{"compound": "Ga₂Au₃Cu₃", "space_group": "Fmmm", "method": "PBEsol", "remark": "doubtful: the cell and its end members may not have kept one structure", "Cu₃Ga–Au₃Ga mixing energy (Pm3̄m endmembers as reference) [meV per atom]": -2.818}